Calculations on LiLa<sub>2</sub>OsO<sub>6</sub> in P2<sub>1</sub>/c, monoclinic with r2SCAN yield an electric field gradient asymmetry η at the lithium nucleus of 0.46.
With r2SCAN, we obtain for MoPt<sub>2</sub>Cu in Pmmm, orthorhombic an electric field gradient asymmetry η at the molybdenum nucleus of 0.08, a main component V<sub>zz</sub> of the EFG tensor at Pt of 10.5 ×10²¹ V/m² and an electric field gradient asymmetry η at the platinum nucleus of 0.86.